DFT results

Al7CaSr2 (P-4m2, No. 115) was studied in vdW-DF, where its DOS near EF (about ±0.4 eV) equals 0.420 states/eV per atom.